Computed values

DD-r2SCAN gives substitutional Sr on the Hf site next to substitutional N on the O site in ordered Hf0.5Zr0.5O2 [Pc] (ordered alloy, lowest-energy configuration for each charge state) (remark: the supercell may bias an open shell's anisotropy; not checked against measurements) a dΔE_f/dε for (001) in-plane biaxial strain (positive in tension), q = +2, ε_F = 0 at the VBM of -270 meV/% and a dE_f/dε (uniaxial stress ∥ [100], tensile ε > 0, q = +2, E_F = E_VBM) of -179 meV/%.

r2SCAN+rVV10 predicts that tetragonal SrTiO3(001) (TiO2 termination), clean at the outset, carrying 7.4 adsorbed HF per nm² (A = 1.21 nm² per surface cell) (remark: a rebuilt layer, which a real surface needn't reach) has a valence band maximum of the slab's upper half relative to vacuum of -6.45 eV and a lowest unoccupied state in the upper half of the slab, referenced to the vacuum level of -4.01 eV.

rev-vdW-DF2 predicts that an ordered monolayer of the carboxylic acid C5H10O2 (R-COOH → RCOO* + ½ H2, R = butyl) on clean ZrN(100) (surface density 3.18 molecules per nm², 1 in each cell) (remark: this kind of calculation missed its lab check) has an adlayer thickness from the outermost atom of the uncoated surface to that of the adsorbates, disregarding hydrogen of 4.4 Å.

harmonic transition-state theory on optB88-vdW//rev-vdW-DF2 gives the reaction Cu(hfac)(cod)* → Cu(CF3C(O)CC(CF3)O)(cod)* + H* on Al-terminated θ-CuAl2(001) precovered with 1.6 hfac per nm² (1.83 nm² cell, cod: 1,5-cyclooctadiene, hfac: hexafluoroacetylacetonate) (remark: the same calculation in rev-vdW-DF2 missed its lab check on clean surfaces' barriers; the surface itself rearranges; the layer rearranges into a higher form than its reference, and a lower one may exist; an adsorbed state may be short-lived; it may split as it lands; may be too fast, as any rise to the separated fragments isn't counted) a log10 k_fwd (s⁻¹) at 200 °C of -8.5, a log10 k_fwd (s⁻¹) at 300 °C of -4.6 and a log10 k_fwd (s⁻¹) at 400 °C of -1.9.

B3LYP-D4/C-PCM predicts that Int2 of Ge-O bond breaking in Ge(OH)-OGeOH by F⁻ in aqueous solution (cluster model of GeO) (3 further explicit waters, etchant at 1 mol/L, associative path; at this point: adduct) has a Ge–O distance to the leaving group of 1.887 Å.

binary-encounter-Bethe (BEB) theory on G0W0 levels//ωB97X-D3(BJ) gives gaseous BCl(OEt) (name: chloro(ethoxo)boron) (remark: not checked against measurements) an electron energy E_max at peak ionization cross section of 76 eV.

HSE06 on r2SCAN+rVV10 geometries predicts that Be and Ge co-doped wurtzite GaN (12.5% and 12.5% of cation sites, respectively) (zero external stress, random alloy modelled by one Ga36Be6Ge6N48 SQS) (remark: this method missed its lab check) has a theoretical bandgap (counting any defect levels) of 2.91 eV.

HSE06 predicts that substitutional Ge on the Zr site next to substitutional Ge on the Zr site in monoclinic ZrO2 [P2_1/c] (charge +1, spin 1/2, about Ci symmetry, nucleus: Ge with 5 O at 1.82 to 1.96 Å, part of the defect, 1.85 Å from the atom with the most spin, mean of 2 alike) (remark: the isotropic part lacks core polarization) has a principal HFCC A(⁷³Ge), smallest in magnitude of 11.7 MHz, a ⁷³Ge principal hyperfine coupling constant of intermediate magnitude of 11.9 MHz and a largest-magnitude principal value of the ⁷³Ge hyperfine tensor of 12.6 MHz.

r2SCAN with semicore states predicts that an O atom (bonded to 3 Ga at 1.86 to 1.97 Å) in a-In-Ga-O (cation ratio In:Ga = 1:5) (defect-free, melt-quenched sample 8) (remark: such values missed their lab check; a learned potential made the glass) has a ¹⁷O quadrupolar coupling constant C_Q of 5.54 MHz.

DD-r2SCAN gives substitutional As on the Ga site in β-Ga2O3 (Ga sublattice position coordinated by 6 O atoms, mean separation 2.00 Å, total spin magnetization 1 μB (charge state +1), 0 μB (charge state 0), metastable state of the +1 defect) (remark: one charge is never the lowest (negative U); such barriers missed their lab check, and real ones can be far lower) a classical electron capture barrier at charge +1 from the configuration coordinate diagram of 0.16 eV and an activation barrier for capture of an electron at charge +1, Marcus model of 0.12 eV.

PBEsol ΔSCF on r2SCAN geometries gives an O atom (bonded to 1 Si at 1.86 Å and 3 W at 2.09 to 2.31 Å; bonded to the added Si; 1.4 Å outside the electrode's outer plane) at Si on Hf's site (2.8 Å into the monoclinic HfO2(010) from the electrode's outer plane) in a stack of monoclinic HfO2(010) between W(110) electrodes (remark: atoms' shifts narrowly missed their lab check; one small model of the interface; includes a wider rearrangement of the stack; atoms move off their sites; the shift's zero is unsure by a few tenths of an eV) an O 1s core-level shift relative to the mean binding energy 3 to 5.5 Å from the metal in defect-free monoclinic HfO2(010) of 0.36 eV, a frozen-orbital (initial-state) contribution to the O 1s BE shift relative to the mean line of defect-free monoclinic HfO2(010) at 3–5.5 Å from the metal of 1.12 eV and a final-state part of the O 1s CLS vs. the mean line in pristine m-HfO2(010) at 3–5.5 Å from the metal of -0.76 eV.

DD-PBE0 on HSE06 geometries gives a H interstitial defect next to substitutional Y on the Hf site in HfSiO4 [I4_1/amd] (charge +1, spin 1/2, about C1 symmetry, nucleus: Hf with 8 O at 2.05 to 2.30 Å, 2.18 Å from the atom with the most spin) a N↑ − N↓ in the atom's Voronoi cell of -0.013 electrons.

r2SCAN gives Ge on Mg's site in MgO [Fm-3m] (net spin 1 μB at charge +1 and 0 μB at charge 0) (remark: one charge is never the lowest (negative U); such barriers missed their lab check, and real ones can be far lower) an activation barrier for capture of an electron at charge +1, Marcus model of 0.27 eV, a classical thermal barrier for hole capture from the 1D configuration-coordinate model, starting charge state 0 of 0.49 eV and a hole capture barrier from Marcus theory (initial charge state 0) of 0.34 eV.

r2SCAN+rVV10 gives CO adsorbed at the bare (001) face of monoclinic WO3 (not dissociated, surface concentration 0.92E14 cm-2) a distortion energy of the surface on adsorption of 0.09 eV, a molecular deformation energy on adsorption of 0.00 eV, an interaction energy of the deformed adsorbate and surface of -0.69 eV, an E_c^nl contribution to E_ads of -0.16 eV, a ΔZPVE upon adsorption of 0.06 eV and a top harmonic vibrational wavenumber of the adsorbate of 2253 cm⁻¹.

HISS predicts that substitutional magnesium (Mg_Ga) near the interface in an amorphous HfO2-on-InGa3Zn2O8 stack, both layers amorphous (within a-InGa3Zn2O8, 0.5 Å beyond interface 2, first shell of 4 O) (remark: one site in one model; a metastable level in HSE06; the same calculation in HSE06 missed its lab check) has a trap energy E_T − E_V for the 0/-1 transition, with respect to the a-InGa3Zn2O8 valence band of 1.43 eV.

rev-vdW-DF2//r2SCAN+rVV10 predicts that the etch step (*Si)2(*SiCl)SiCl + Cl(g) → (*Si)2SiCl2 + *SiCl• (Cl• breaking the Si-Si dimer bond; biaxially strained by +2%) on Si(100)-(2×1), with one Cl on each dimer atom (1.23 nm² cell) (remark: not checked against measurements; the product isn't quite the equation's; without the halogen atom's spin-orbit coupling) has an E_rxn at the lowest-energy site found, separated reactants → product of -1.89 eV.